zinc blende ZnO with uncompensated vacancies on 6.25% of the O sites (Zn₄₈O₄₅ supercell, zero stress) was studied in r²SCAN (remark: not checked against measurements), where its energy difference from the wurtzite phase, E − E_wurtzite equals 17.0 meV per formula unit.
Within GGA-PBEsol, zinc-blende-type AlN alloyed with Si, with cation-site fractions of 12.5% Si and 4.17% compensating vacancies (no applied stress, one SQS realization with cell contents Al₄₀Si₆N₄₈) (remark: not checked against measurements) is found to have an energy difference from the wurtzite phase, E − E_wurtzite of 47.1 meV per formula unit.
Zn/Hf co-doped rocksalt GaN with 16.7% Zn and 16.7% Hf on the cation sites (no applied stress, one SQS realization with cell contents Ga₃₂Zn₈Hf₈N₄₈) was studied in r2SCAN+rVV10 (remark: this method missed its lab check), where its energy difference from the wurtzite phase, E − E_wurtzite equals 519.2 meV per formula unit.
halite-type GaN with ytterbium replacing 4.17% of the host cations (no applied stress, one SQS realization with cell contents Ga₄₆Yb₂N₄₈) was studied in LDA (remark: the same calculation in r2SCAN+rVV10 missed its lab check), where its energy difference from the wurtzite phase, E − E_wurtzite equals 801.8 meV per formula unit.
Within HSE06 on r2SCAN+rVV10 geometries, yttrium-doped Ga₀.₇₅Sc₀.₂₅N, hexagonal BN-like polymorph with planarity enforced, 4.17% cation-site doping (no applied stress, one SQS realization with cell contents Ga₃₄Sc₁₂Y₂N₄₈) (remark: not checked against measurements) is found to have an energy difference from the wurtzite phase, E − E_wurtzite of 250.9 meV per formula unit.
Within r2SCAN+rVV10, Si-doped rocksalt Al₀.₆₇Sc₀.₃₃N with Si on 6.25% of cation sites and charge-compensating cation vacancies on 2.08% (no applied stress, one SQS realization with cell contents Al₂₈Sc₁₆Si₃N₄₈) (remark: this method missed its lab check) is found to have an energy difference from the wurtzite phase, E − E_wurtzite of 132.1 meV per formula unit.
In-doped AlN in the planar-constrained layered hexagonal phase (8.33% cation substitution, dopants sequentially filling neighboring (0001) planes) (Al₄₄In₄N₄₈ supercell, zero stress) was studied in HSE06 on r2SCAN+rVV10 geometries (remark: not checked against measurements), where its energy difference from the wurtzite phase, E − E_wurtzite equals 271.8 meV per formula unit.
Within LDA, Ca-Ta co-doped h-BN-like AlN (16.7% Ca, 8.33% Ta of cation sites), constrained to be planar (no applied stress, one SQS realization with cell contents Al₃₆Ca₈Ta₄N₄₈) (remark: not checked against measurements) is found to have an energy difference from the wurtzite phase, E − E_wurtzite of 152.4 meV per formula unit.
layered hexagonal (held flat) GaN with Ge on 6.25% of the cation sites and compensating vacancies on 2.08% of the cation sites (stress-free, one quasi-random Ga44Ge3N48 cell) was studied in r²SCAN (remark: not checked against measurements), where its energy difference from the wurtzite phase, E − E_wurtzite equals 457.2 meV per formula unit.
zinc-blende-type GaN alloyed with Mg and Si at cation fractions of 12.5% and 12.5%, respectively (no applied stress, one SQS realization with cell contents Ga₃₆Mg₆Si₆N₄₈) was studied in LDA (remark: not checked against measurements), where its energy difference from the wurtzite phase, E − E_wurtzite equals -19.8 meV per formula unit.
Within HSE06 on r2SCAN+rVV10 geometries, scandium-doped zinc blende AlN, 33.3 at.% on the cation sublattice (no applied stress, one SQS realization with cell contents Al₃₂Sc₁₆N₄₈) (remark: not checked against measurements) is found to have an energy difference from the wurtzite phase, E − E_wurtzite of 47.6 meV per formula unit.
Mg/Zr co-doped rocksalt AlN with 16.7% Mg and 16.7% Zr on the cation sites (no applied stress, one SQS realization with cell contents Al₃₂Mg₈Zr₈N₄₈) was studied in HSE06 on r2SCAN+rVV10 geometries (remark: the same calculation in r2SCAN+rVV10 missed its lab check), where its energy difference from the wurtzite phase, E − E_wurtzite equals 138.6 meV per formula unit.
Within GGA-PBEsol, Al₀.₇₅Sc₀.₂₅N constrained to the flat-layered hexagonal structure and containing 6.25% Ca on a cation basis plus compensating V_N on 2.08% of the N sublattice (no applied stress, one SQS realization with cell contents Al₃₃Sc₁₂Ca₃N₄₇) (remark: not checked against measurements) is found to have an energy difference from the wurtzite phase, E − E_wurtzite of 51.7 meV per formula unit.
Within LDA, scandium-doped zinc blende GaN, 16.7 at.% on the cation sublattice (no applied stress, one SQS realization with cell contents Ga₄₀Sc₈N₄₈) (remark: not checked against measurements) is found to have an energy difference from the wurtzite phase, E − E_wurtzite of 17.5 meV per formula unit.
Within r²SCAN, erbium-doped AlN, hexagonal BN-like polymorph with planarity enforced, 16.7% cation-site doping (no applied stress, one SQS realization with cell contents Al₄₀Er₈N₄₈) (remark: not checked against measurements) is found to have an energy difference from the wurtzite phase, E − E_wurtzite of 240.1 meV per formula unit.
Within HSE06 on r2SCAN+rVV10 geometries, magnesium-doped ZnO, hexagonal BN-like polymorph with planarity enforced, 25% cation-site doping (no applied stress, one SQS realization with cell contents Zn₃₆Mg₁₂O₄₈) (remark: not checked against measurements) is found to have an energy difference from the wurtzite phase, E − E_wurtzite of 84.8 meV per formula unit.
Ca/Si co-doped rocksalt GaN with 4.17% Ca and 4.17% Si on the cation sites (no applied stress, one SQS realization with cell contents Ga₄₄Ca₂Si₂N₄₈) was studied in HSE06 on r2SCAN+rVV10 geometries (remark: the same calculation in r2SCAN+rVV10 missed its lab check), where its energy difference from the wurtzite phase, E − E_wurtzite equals 883.6 meV per formula unit.
zinc-blende-type AlN alloyed with Zn and Ta at cation fractions of 16.7% and 8.33%, respectively (no applied stress, one SQS realization with cell contents Al₃₆Zn₈Ta₄N₄₈) was studied in LDA (remark: not checked against measurements), where its energy difference from the wurtzite phase, E − E_wurtzite equals 84.1 meV per formula unit.
Within HSE06 on r2SCAN+rVV10 geometries, rock salt GaN with Sc on 29.2% of the cation sites (stress-free, one quasi-random Ga34Sc14N48 cell) (remark: the same calculation in r2SCAN+rVV10 missed its lab check) is found to have an energy difference from the wurtzite phase, E − E_wurtzite of 473.7 meV per formula unit.
zinc blende GaN (stress-free) was studied in r²SCAN (remark: not checked against measurements), where its energy difference from the wurtzite phase, E − E_wurtzite equals 14.0 meV per formula unit.
Within r2SCAN+rVV10, layered hexagonal (held flat) AlN with Mg on 4.17% of the cation sites and Si on 4.17% of the cation sites (stress-free, one quasi-random Al44Mg2Si2N48 cell) (remark: not checked against measurements) is found to have an energy difference from the wurtzite phase, E − E_wurtzite of 224.2 meV per formula unit.
Within LDA, halite-type GaN with indium replacing 8.33% of the host cations (no applied stress, one SQS realization with cell contents Ga₄₄In₄N₄₈) (remark: the same calculation in r2SCAN+rVV10 missed its lab check) is found to have an energy difference from the wurtzite phase, E − E_wurtzite of 851.1 meV per formula unit.
zinc-blende-type Al₀.₇₅Sc₀.₂₅N alloyed with Ti, with cation-site fractions of 12.5% Ti and 4.17% compensating vacancies (no applied stress, one SQS realization with cell contents Al₂₈Sc₁₂Ti₆N₄₈) was studied in r²SCAN (remark: not checked against measurements), where its energy difference from the wurtzite phase, E − E_wurtzite equals 113.0 meV per formula unit.
Mg/Zr co-doped rocksalt GaN with 16.7% Mg and 16.7% Zr on the cation sites (no applied stress, one SQS realization with cell contents Ga₃₂Mg₈Zr₈N₄₈) was studied in HSE06 on r2SCAN+rVV10 geometries (remark: the same calculation in r2SCAN+rVV10 missed its lab check), where its energy difference from the wurtzite phase, E − E_wurtzite equals 455.5 meV per formula unit.